HInNaP (No. 186)
functional: r2SCAN
formation enthalpy: -0.36 eV per atom

niobium tungsten rhenium sulfide Nb2WReS8 (No. 25)
functional: rVV10
formation enthalpy: -0.91 eV per atom

C4H9Cl2F3O3PSSb (No. 14)
functional: SevenNet-l3i5+D3(BJ) (machine-learned potential)
formation enthalpy: -0.75 eV per atom

Ta2WAl intermetallic (No. 123)
functional: LDA
formation enthalpy: -0.11 eV per atom

Li2Se3Si (No. 9)
functional: HSE06
remark: doubtful: it includes the strain energy of another functional's geometry
formation enthalpy: -0.99 eV per atom

palladium nickel germanide Pd2NiGe4 (No. 166)
functional: SevenNet-l3i5 (machine-learned potential)
formation enthalpy: -0.28 eV per atom

Ge2AlTaO6 (R-3)
functional: mBEEF
remark: doubtful: it includes the strain energy of another functional's geometry
formation enthalpy: -2.35 eV per atom

Ti4Se3S (C2)
functional: SCAN+rVV10
formation enthalpy: -1.36 eV per atom

As2Sb2TiZr3 (No. 187), P3m1 ordering, 15% unlike pairs
functional: PET-MAD-S 1.6 (machine-learned potential)
remark: doubtful: a label or description may not fit the structure that was computed
formation enthalpy: -1.06 eV per atom

rubidium nickel hydride Rb2NiH4 (No. 139)
functional: PET-OMat-S (machine-learned potential)
formation enthalpy: -0.18 eV per atom

Cd5OSe4 (I-4m2)
functional: LDA
formation enthalpy: -0.63 eV per atom

BaBi4Br2O6 (No. 139)
functional: r2SCAN
remark: doubtful: it includes the strain energy of another functional's geometry
formation enthalpy: -1.51 eV per atom

hafnium zirconium niobium selenide HfZr2NbSe8 (No. 139)
functional: r2SCAN
formation enthalpy: -0.97 eV per atom

LaZr2Ir2 intermetallic (No. 139)
functional: r2SCAN
formation enthalpy: -0.89 eV per atom

V3HgN2 (P63/mmc)
functional: SevenNet-0 (machine-learned potential)
formation enthalpy: -0.67 eV per atom

CaMgAu4 intermetallic (No. 216)
functional: SevenNet-0 (machine-learned potential)
formation enthalpy: -0.51 eV per atom